Computed values

In-Zn-O in the amorphous phase (In:Zn at. ratio 1:5), Zn atom (bonded to 4 O; 3.03 Å from the defect) at an O vacancy (charge +2; the missing O was bonded to 4 Zn; nearest metals Zn at 1.7 Å, Zn at 2.1 Å, Zn at 2.9 Å, Zn at 2.9 Å and Zn at 3.0 Å) / LAK on r²SCAN geometries (remark: such values missed their lab check; a learned potential made the glass) / ⁶⁷Zn quadrupole coupling constant (C_Q) -13.8 MHz
a-In–Ga–Zn–O with cation ratio In:Ga:Zn = 1:1:2, Zn atom (bonded to 5 O; 2.00 Å from the defect) at an O vacancy holding one H (charge -1; as H on metal; the missing O was bonded to 2 In and 2 Zn; nearest metals In at 1.7 Å, Zn at 1.9 Å, Zn at 2.0 Å, Zn at 2.6 Å and Zn at 3.3 Å) / HSE06 on r²SCAN geometries (remark: such values missed their lab check; a learned potential made the glass; it may ionize in a larger cell; metals trap two of the electrons, and in HSE06 such forms are almost never as stable as charge +1; includes a lasting rearrangement of the glass) / ⁶⁷Zn quadrupole coupling constant (C_Q) -15.2 MHz
reduced-density amorphous InGaZnO<sub>4</sub> (ρ = 5.24 g cm⁻³), Zn atom (bonded to 4 O; 3.59 Å from the defect) at interstitial H (charge -1; as H on metal; nearest metals Zn at 1.6 Å, Zn at 1.7 Å, Ga at 2.7 Å, Zn at 3.1 Å and In at 3.1 Å) / HSE06 on r²SCAN geometries (remark: such values missed their lab check; a learned potential made the glass; usually not the lowest form at this charge) / ⁶⁷Zn quadrupole coupling constant (C_Q) 18.6 MHz
a-In–Ga–Zn–O with cation ratio In:Ga:Zn = 1:3:2, Zn atom (bonded to 4 O; 3.59 Å from the defect) at an O vacancy holding one H (charge -1; as H on metal; the missing O was bonded to 1 In, 1 Ga and 2 Zn; nearest metals Ga at 1.5 Å, Zn at 1.9 Å, Zn at 2.6 Å, In at 2.7 Å and Ga at 3.6 Å) / LAK on r²SCAN geometries (remark: such values missed their lab check; a learned potential made the glass; it may ionize in a larger cell; metals trap two of the electrons, and in HSE06 such forms are almost never as stable as charge +1) / ⁶⁷Zn quadrupole coupling constant (C_Q) 23.2 MHz
Ga-Zn-O in the amorphous phase (Ga:Zn at. ratio 1:5), Zn atom (bonded to 3 O; to 4 O without the defect; 2.48 Å from the defect) at an O vacancy (charge +2; the missing O was bonded to 4 Zn; nearest metals Zn at 2.4 Å, Zn at 2.5 Å, Zn at 2.5 Å, Zn at 2.7 Å and Zn at 3.6 Å) / HSE06 on r²SCAN geometries (remark: such values missed their lab check; a learned potential made the glass) / ⁶⁷Zn quadrupole coupling constant (C_Q) 57.0 MHz
In-Zn-O in the amorphous phase (In:Zn at. ratio 1:2), Zn atom (bonded to 4 O; 3.03 Å from the defect) at interstitial H (charge +1; as a hydroxyl; nearest metals Zn at 2.3 Å, Zn at 2.4 Å, In at 2.4 Å, Zn at 2.4 Å and In at 2.8 Å) / r2SCAN meta-GGA (remark: such values missed their lab check; a learned potential made the glass; the sign means little, as η is near 1) / ⁶⁷Zn quadrupole coupling constant (C_Q) 22.8 MHz / EFG asymmetry parameter η 0.90
a-In–Ga–Zn–O with cation ratio In:Ga:Zn = 2:1:1, Zn atom (bonded to 4 O at 1.93 to 2.02 Å), defect-free, quenched sample 2 / r²SCAN with semicore states (remark: such values missed their lab check; a learned potential made the glass) / ⁶⁷Zn quadrupole coupling constant (C_Q) -17.1 MHz
a-In–Ga–Zn–O with cation ratio In:Ga:Zn = 1:3:6, Zn atom (bonded to 4 O; 2.89 Å from the defect) at interstitial H (charge -1; as H on metal; nearest metals Ga at 1.6 Å, In at 2.4 Å, Zn at 2.9 Å, Ga at 2.9 Å and Ga at 3.0 Å) / r2SCAN meta-GGA (remark: such values missed their lab check; a learned potential made the glass; usually not the lowest form at this charge) / ⁶⁷Zn quadrupole coupling constant (C_Q) -14.0 MHz / EFG asymmetry parameter η 0.80
In-Zn-O in the amorphous phase (In:Zn at. ratio 1:3), Zn atom (bonded to 4 O; 3.16 Å from the defect) at an O vacancy (charge +2; the missing O was bonded to 2 In and 2 Zn; nearest metals In at 2.1 Å, Zn at 2.6 Å, Zn at 2.6 Å, In at 2.7 Å and Zn at 3.2 Å) / r2SCAN meta-GGA (remark: such values missed their lab check; a learned potential made the glass; includes a lasting rearrangement of the glass; the sign means little, as η is near 1) / ⁶⁷Zn quadrupole coupling constant (C_Q) 15.3 MHz / EFG asymmetry parameter η 0.94
a-In–Ga–Zn–O with cation ratio In:Ga:Zn = 1:1:4, Zn atom (bonded to 4 O; 3.47 Å from the defect) at an O vacancy (charge 0; the missing O was bonded to 1 In, 1 Ga and 2 Zn; nearest metals Ga at 1.6 Å, Zn at 1.7 Å, In at 2.4 Å, Zn at 2.6 Å and Zn at 3.3 Å) / r2SCAN meta-GGA (remark: such values missed their lab check; a learned potential made the glass) / ⁶⁷Zn quadrupole coupling constant (C_Q) 20.4 MHz / EFG asymmetry parameter η 0.79
amorphous In-Ga-Zn oxide (In:Ga:Zn = 4:1:1), Zn atom (bonded to 4 O at 1.91 to 2.06 Å), defect-free, quenched sample 1 / HSE06 on r²SCAN geometries (remark: such values missed their lab check; a learned potential made the glass; the sign means little, as η is near 1) / ⁶⁷Zn quadrupole coupling constant (C_Q) -24.7 MHz
a-In–Ga–Zn–O with cation ratio In:Ga:Zn = 2:2:1, Zn atom (bonded to 5 O at 2.02 to 2.24 Å), defect-free, quenched sample 1 / HSE06 on r²SCAN geometries (remark: such values missed their lab check; a learned potential made the glass) / ⁶⁷Zn quadrupole coupling constant (C_Q) 10.5 MHz
a-In–Ga–Zn–O with cation ratio In:Ga:Zn = 2:1:2, Zn atom (neighbours O at 1.98, 2.00 and 2.12 Å; H at 1.60 Å; nearest metal Ga at 2.85 Å; 1.6 Å from the defect) at an O vacancy holding one H (charge +1; as H on metal; the missing O was bonded to 2 In, 1 Ga and 1 Zn; nearest metals Zn at 1.9 Å, In at 2.2 Å, Ga at 2.4 Å, In at 2.6 Å and Zn at 3.1 Å) / LAK on r²SCAN geometries (remark: such values missed their lab check; a learned potential made the glass) / ⁶⁷Zn quadrupole coupling constant (C_Q) 28.4 MHz / EFG asymmetry parameter η 0.61
amorphous In-Ga-Zn oxide (In:Ga:Zn = 2:1:3), Zn atom (bonded to 4 O; 1.74 Å from the defect) at an O vacancy holding two H (charge +2; as one H on metal and a hydroxyl; the missing O was bonded to 1 In and 3 Zn; nearest metals Zn at 1.7 Å, Zn at 2.2 Å, Zn at 2.2 Å, In at 2.5 Å and Zn at 3.0 Å) / HSE06 on r²SCAN geometries (remark: such values missed their lab check; a learned potential made the glass) / ⁶⁷Zn quadrupole coupling constant (C_Q) 20.5 MHz
a-In–Ga–Zn–O with cation ratio In:Ga:Zn = 5:1:6, Zn atom (bonded to 4 O at 1.97 to 2.05 Å) (the higher in coupling of 2 such), defect-free, quenched sample 1 / LAK on r²SCAN geometries (remark: such values missed their lab check; a learned potential made the glass) / ⁶⁷Zn quadrupole coupling constant (C_Q) 13.1 MHz
a-In–Ga–Zn–O with cation ratio In:Ga:Zn = 1:2:1, Zn atom (bonded to 4 O; 3.31 Å from the defect) at an O vacancy (charge 0; the missing O was bonded to 1 In and 2 Ga; nearest metals Ga at 1.4 Å, In at 1.7 Å, Ga at 2.9 Å, Zn at 3.3 Å and Ga at 3.4 Å) / HSE06 on r²SCAN geometries (remark: such values missed their lab check; a learned potential made the glass) / ⁶⁷Zn quadrupole coupling constant (C_Q) -18.9 MHz
Ga-Zn-O in the amorphous phase (Ga:Zn at. ratio 2:1), Zn atom (bonded to 4 O; 3.83 Å from the defect) at interstitial H (charge -1; as H on metal; nearest metals Zn at 1.6 Å, Zn at 1.7 Å, Zn at 2.4 Å, Zn at 2.8 Å and Ga at 3.5 Å) / LAK on r²SCAN geometries (remark: such values missed their lab check; a learned potential made the glass; usually not the lowest form at this charge; includes a lasting rearrangement of the glass) / ⁶⁷Zn quadrupole coupling constant (C_Q) 33.8 MHz
Ga-Zn-O in the amorphous phase (Ga:Zn at. ratio 1:2), Zn atom (bonded to 4 O at 1.97 to 2.06 Å), defect-free, quenched sample 2 / r2SCAN meta-GGA (remark: such values missed their lab check; a learned potential made the glass) / ⁶⁷Zn quadrupole coupling constant (C_Q) 16.6 MHz / EFG asymmetry parameter η 0.85